Computed values

Q: What does HISS give for V_O–H complex near the a-SiO₂/a-InGaZnO₄ interface, model 2 (5.7 Å from interface 2 on the amorphous SiO₂ side) (remark: one site in one model; not checked against measurements)?
A: The binding energy of H relative to a free H atom (positive if bound), charge state +1 before and after binding is 4.26 eV, the binding energy of H relative to a free H atom (positive if bound), charge state 0 before and after binding is 2.77 eV and the detachment energy of hydrogen as a free atom when the Fermi level lies at the conduction band edge of amorphous InGaZnO₄ is 3.50 eV.

Task: estimate the r2SCAN meta-GGA result for oxygen-vacancy–hydrogen complex near the interface of an amorphous Al₂O₃ film on amorphous InGaZnO₄ (2.4 Å from interface 1 on the amorphous InGaZnO₄ side) (remark: one site in one model; a nearby site is lower; a lower state of another sort isn't counted; a lower structure may be missing; the passivant doesn't stay bonded at the defect; includes a wider rearrangement of the stack; not checked against measurements).
Answer: H binding energy with EF at the valence band edge of a-InGaZnO₄ (free-atom reference, positive = bound) 4.93 eV, dissociation energy for release of a free H atom, EF at midgap of a-InGaZnO₄ 4.18 eV and detachment energy of hydrogen as a free atom when the Fermi level lies at the conduction band edge of amorphous InGaZnO₄ 3.42 eV

Q: What does HSE06 hybrid DFT give for near-interface Ti_Ga plus H in an a-Al₂O₃/a-InGa₃Zn₂O₈ stack (2.2 Å from interface 1 on the amorphous InGa₃Zn₂O₈ side) (remark: one site in one model; not checked against measurements)?
A: The binding energy of H relative to a free H atom (positive if bound), charge state +1 before and after binding is 2.28 eV, the H binding energy with EF at the valence band edge of a-InGa₃Zn₂O₈ (free-atom reference, positive = bound) is 5.35 eV, the dissociation energy for release of a free H atom, EF at midgap of a-InGa₃Zn₂O₈ is 3.92 eV and the detachment energy of hydrogen as a free atom when the Fermi level lies at the conduction band edge of amorphous InGa₃Zn₂O₈ is 2.49 eV.